crystal & space group & system & functional & remark & result \\
\hline
GeSi$_5$ & C2/m & lattice fixed to that of SnSi$_5$ & MACE-MPA-0 (machine-learned potential) & without LO-TO splitting & top zone-centre optical mode 385 cm⁻¹ \\
RbKAu2S2 & Amm2 & - & DFT (PBEsol) & - & mean electronic dielectric constant ε$_∞$ 4.710; directionally averaged long-wavelength refractive index 2.170 \\
Ca$_3$SSe$_2$ & Immm & - & DFT-LDA & - & E$_{form}$ -2.19 eV/atom \\
Y3Zn2Ga & P4/mmm & - & r2SCAN meta-GGA & - & phonon-limited basal-plane resistivity at 300 K 44.48 micro-ohm cm; phonon-limited resistivity along the c axis at 300 K 49.10 micro-ohm cm; electron-phonon mass enhancement parameter λ 0.477; average distance an electron travels between collisions at 300 K 4.343 nm \\